DFT results

Compound & Symmetry & Case & Method & Density of states within about 0.2 eV of the Fermi level [states/eV per atom] & Mean in-plane stress, positive in tension [GPa] \\
\hline
monoclinic Au2CuSn4 & C2/m & +3% (010) biaxial strain & r²SCAN & 0.351 & 2.367 \\